DFT results

Crystal, System, Functional, Remark, Result
B2 ruthenium aluminide, Sc substituting for Al, RPBE, not checked against measurements, "elastic dipole P, with Pij = P δij (positive for expansion of the host) 7.8 eV"
silicon (Si), "substitutional Re impurity, minimum-energy configuration at every charge state", DD-r²SCAN, -, "elastic dipole P at charge +1, Fermi level at the valence band maximum, with Pij = P δij (positive for expansion of the host) 2.1 eV"
magnesium oxide (MgO), "Pb substituting for Mg, minimum-energy configuration at every charge state", HSE06, not checked against measurements, isotropic elastic dipole in charge state 0 (positive for lattice expansion) 21.1 eV
iridium (Ir), substitutional Li impurity, PBEsol, this method missed its lab check, "elastic dipole P, with Pij = P δij (positive for expansion of the host) -6.3 eV"
β-nickel monoaluminide, Pd substituting for Al, r2SCAN, not checked against measurements, "elastic dipole P, with Pij = P δij (positive for expansion of the host) 2.4 eV"
zinc blende Si0.5Ge0.5, "Cd substituting for Si, ordered alloy, lowest-energy configuration for each charge state", r2SCAN, not checked against measurements, "elastic dipole P at charge -2, Fermi level at the valence band maximum, with Pij = P δij (positive for expansion of the host) 6.1 eV"